Computed values

Task: estimate the HSE result for Freon 13 (Cmc21).
Answer: calculated least direct gap 8.31 eV

In experiments on Sr2Nb2O7 (Cmc21), the band gap is 4.0 eV (layered perovskite).
Q: What does HSE give for layered perovskite strontium pyroniobate (Cmc21)?
A: The calculated least direct gap is 4.39 eV.

As measured, CoFe2O4 (Fd-3m) has a density of 5.236 g/cm³ (cubic spinel, ceramic, 298 K, X-ray density).
Task: estimate the HSE result for cubic spinel cobalt ferrite.
Answer: calculated least direct gap 2.45 eV, density 5.20 g/cm³ and energy above competing phases 9 meV/atom

Task: estimate the HSE result for SrCa2O3 (P-3m1).
Answer: calculated least direct gap 5.31 eV